Mg3V2O8 (Cmce, orthorhombic)
functional: DFT-r2SCAN
bulk modulus: 121 GPa

BaLa2NiO5 (Immm, orthorhombic)
functional: r²SCAN+U
bulk modulus: 122 GPa

Ba3Pt2Te (P63/mmc, hexagonal)
functional: r²SCAN+rVV10
bulk modulus: 38 GPa

TiGeO3 (R-3, rhombohedral)
functional: DFT-r2SCAN
bulk modulus: 37 GPa